Calculated properties

(001)-oriented polar orthorhombic ZrO2 (space group Pca2_1) between short-circuited titanium-terminated TiN(111) electrodes, 8 cation planes thick, rock-salt TiN strained to fit the film, abrupt single-domain model, polarization counted from cubic fluorite, with 1/2 F added for each outermost cation at its top interface, polarized toward the top interface / PBEsol with a finer k-mesh on r2SCAN+rVV10 geometries (remark: the same calculation in HSE06 missed its lab check) / conduction-band offset from the electrode Fermi level (P away from the interface): 0.73 eV / n-type Schottky barrier with polarisation pointing towards the interface: 0.70 eV / hole barrier Φh at the interface with negative bound polarization charge: 3.14 eV / hole barrier Φh at the interface with positive bound polarization charge: 3.17 eV
an extra Co atom in amorphous SiOₓ with x = 1.75, charge 0, mean over cells / HSE06 on r2SCAN geometries (remark: not checked against measurements; the glass is a bond-switching model) / diffusion barrier for 10 Å of travel starting at the global-minimum site: 1.42 eV
neutral Si–N hydrolysis of SiF3-N(SiH3)2 (Si3N4 cluster model) in water, 1 M etchant, no further explicit water, associative path / ωB97M-V/C-PCM//B3LYP-D4 (remark: this method missed its lab check) / free energy of the product complex with respect to the isolated reactants at 25 °C: -12.8 kJ/mol
TiSi2 (space group Cmcm), interstitial Cl diffusion, Cl kicks out Si and takes its lattice site en route / r2SCAN+rVV10 on rescaled r2SCAN geometries (remark: not checked against measurements; one hop wasn't confirmed by a DFT saddle, so a barrier may be higher; reaching this path from the most stable site may cost more) / energy barrier to diffusion parallel to the (010) plane uncorrected for zero-point vibrations: 0.94 eV / diffusion barrier in the (010) plane with r2SCAN zero-point correction: 0.90 eV
erbium-doped Hf0.5Zr0.5O2 in the polar Pca2_1 phase, Er on 6.25% of cation sites with compensating V_O on 1.56% of O sites, film orientation (001), biaxial strain +2%, one Hf15Zr15Er2O63 SQS, switching path: uniform, polar ↔ spacer layer swap / r2SCAN (remark: not checked against measurements; probably an upper bound) / energy barrier to polarisation reversal, ΔEb: 9.6 meV per formula unit
gaseous RhCp(CO)(thf)⁺, doublet, cation of: carbonyl(cyclopentadienyl)(tetrahydrofuran)rhodium / ωB97X-D3(BJ) / min. Rh-C distance (centre to ligand): 1.932 Å / longest Rh(center)–C(ligand) distance: 2.251 Å / center–ligand internuclear distance R(Rh–O): 2.091 Å / ∠C–Rh–Cp: 128 ° / ∠C–Rh–O: 96 ° / Cp–Rh–O bond angle: 136 °
amorphous phase of In-Ga-Zn-O with 2:1:3 cation stoichiometry, O atom (bonded to 2 In and 2 Zn; to 1 In and 3 Zn without the defect; 3.74 Å from the defect) at an O vacancy (charge +2; the missing O was bonded to 1 Ga and 3 Zn; nearest metals Zn at 2.3 Å, Zn at 2.4 Å, Zn at 2.6 Å, Ga at 3.0 Å and Zn at 3.4 Å) / r2SCAN (remark: not checked against measurements; a learned potential made the glass; without the cell's charged background, about 0.2 eV higher per unit of positive charge; with the core hole its sign may differ) / O 1s binding energy shift without final-state effects, relative to the O average in the defect-free film: -0.07 eV / O 1s binding energy shift without final-state effects, relative to the same atom in the absence of the defect: 0.32 eV
ceria (CeO2) (space group Fm-3m), Sc on Ce's site, net spin 1 μB at charge 0 and 0 μB at charge -1 / DD-r2SCAN (remark: the host itself traps this carrier about as well) / (0/-1) thermodynamic transition level above the valence band edge: 0.86 eV / (0/-1) thermodynamic transition level below the conduction band edge: 2.74 eV
bixbyite In2O3, Ir incorporated on the In sublattice, In site, CN = 6 (O), d_avg = 2.18 Å, M = 3 μB (q = +3), 2 μB (q = +2) / HISS (remark: the carrier changes its orbital on the way; from an extrapolated curve; such barriers missed their lab check, and real ones can be far lower) / height of the crossing point above the initial-state minimum in the configuration coordinate diagram, electron capture at q = +3: 1.47 eV
splitting of the silicon model compound Si(SiH3)(OH)2-SiH3 at the Si-Si bond by the HF2⁻ anion in water, 2 additional explicit water molecules, 1 M etchant, associative mechanism / ωB97M-V/SMD//B3LYP-D4 (remark: this method missed its lab check) / electronic energy change on forming the reactant complex from the isolated reactants: -45.3 kJ/mol / ΔE_elec of TS1 (Si–F formation, 2 H transfers) vs. separated reactants: -6.7 kJ/mol / electronic energy of the first intermediate (adduct) relative to the separated reactants: -33.0 kJ/mol / relative electronic energy of TS2 (Si–Si scission, separated reactants = 0): -6.0 kJ/mol / electronic energy ΔE of intermediate 2 (after bond scission, with a new group bound to the centre) referenced to the free reactants: -17.8 kJ/mol / ΔE(TS3) vs. separated reactants (3 H transfers): -11.7 kJ/mol
transition state of the gas-phase ligand exchange Pt(acac)2 + SiH2I2 → Pt(acac)I + SiH2IOC(CH3)(CHC(CH3)(O)), singlet path; acac: acetylacetonate / ωB97X-D3(BJ) / magnitude of the imaginary vibrational frequency: 118 1/cm / Hirshfeld partial charge summed over the first reactant's atoms: -0.11 e
a-Ga-Zn-O (cation ratio Ga:Zn = 2:1), O atom (bonded to 2 Ga and 1 Zn; 3.23 Å from the defect) at interstitial H (charge +1; as a hydroxyl; nearest metals Zn at 2.4 Å, Ga at 2.5 Å, Ga at 2.8 Å, Ga at 2.8 Å and Ga at 2.9 Å) / HSE06 on r2SCAN geometries (remark: such values missed their lab check; a learned potential made the glass; includes a lasting rearrangement of the glass) / oxygen-17 quadrupolar coupling C_Q: 5.20 MHz